Computed values

With r²SCAN, we obtain for KGeSiH (P3m1, No. 156) a magnetic moment of 0.00 μ_B/atom.

Calculations on BaCd2I2Br4 (I4/mmm) with r2SCAN+rVV10 yield a volume per atom of 33.3 Å³/atom.

Calculations on Tl2I3Br (I4mm) with r2SCAN, of the electrons alone, at long wavelengths yield a refractive index of 2.384 and a linear birefringence of 0.867.

Calculations on Pt2In3Ga (P4_2/mcm, No. 132) with r2SCAN+rVV10 yield a volume per atom of 20.5 Å³/atom.

With r²SCAN, we obtain for Au3Cd (I4/mmm, No. 139) a calculated electronic band gap of 0.00 eV.

With HSE, we obtain for Pb3CdO4 (P63/m) a calculated electronic band gap of 3.43 eV.

Calculations on CuGaGeS4 (I-4, No. 82) with r²SCAN yield a magnetic moment of 0.00 μ_B/atom.

With r2SCAN+rVV10, we obtain for Cs3VO4 (Imm2) a dn_avg/dP of 20.47 10⁻³ per GPa, a maximum acousto-optic figure of merit M2 for longitudinal waves of 19.05 10⁻¹⁵ s³/kg and a highest value of the Brillouin figure n⁷p²/(ρv) of 243.1 10⁻⁹ m² s/kg.

With GGA-PBE, we obtain for Rh2HgBi3 (Fmm2, No. 42) an E_form of -0.07 eV atom⁻¹.

With r²SCAN, we obtain for YHO (P4/nmm) an E_form of -2.49 eV atom⁻¹.

With r²SCAN, we obtain for Pb2YTaO6 (Fm-3m) a calculated electronic band gap of 2.72 eV.

Calculations on MgCN2 (magnesium carbodiimide) (R-3m, No. 166) with r²SCAN yield an electronic dielectric permittivity εel (r2SCAN meta-GGA) of 3.21.